{"compound": "La solute at the Σ5(310)[001] STGB in bcc Mo", "system": "one solute per 0.78 nm² of boundary area", "method": "PBEsol", "remark": "the same calculation in r2SCAN missed its lab check", "solute segregation energy to the lowest-energy site from a substitutional site in bulk Mo (negative if bound) [eV]": -1.58}